| Formula | Space group | Method | D_calc [g/cm^3] | Energy above the lowest-energy combination of other phases [meV atom⁻¹] | Cohesive energy of the solid [eV atom⁻¹] |
|---|---|---|---|---|---|
| Ca2TeBr2 | P-3m1 | r2SCAN+rVV10 | 3.79 | 11 | 4.12 |